Computed values

HISS gives F_O in a-InGaZnO4 (cooling rate 3 K/ps) (at an O site originally bonded to Ga at 1.84 Å, Ga at 1.86 Å, In at 2.20 Å) (remark: a learned potential made the glass; not checked against measurements; one site in one model) an E_CBM - E(1+/1−) of -0.33 eV.
HISS gives F_O in amorphous In-Ga-Zn-O (In:Ga:Zn = 3:1:2) (at an O site originally bonded to In at 2.08 Å, In at 2.16 Å, In at 2.20 Å, In at 2.28 Å) (remark: a learned potential made the glass; not checked against measurements; one site in one model) an E_CBM - E(1+/1−) of -0.32 eV.